Calculated properties

RPBE ΔSCF on r2SCAN+rVV10 geometries predicts that a surface Ir atom (bonded to 9 Ir, and to S of the adsorbate; 0.1 Å above the adsorbate-free surface's top heavy atom; one of 3 alike) beside adsorbed atomic S on clean (111) surface of iridium (coverage 0.98 per nm²) has a binding energy of the Ir 4f7/2 photoemission line (zero at the Fermi level, calibrated using one measured line) of 60.56 eV and an Ir 4f7/2 relative binding energy (substrate line set to zero) of -0.25 eV.